Calculated properties

## YScZn in No. 62
r2SCAN+rVV10 results
bulk elastic modulus: 64 GPa

## Ti$_{3}$GeO$_{8}$ in No. 215
r2SCAN meta-GGA results
bulk elastic modulus: 255 GPa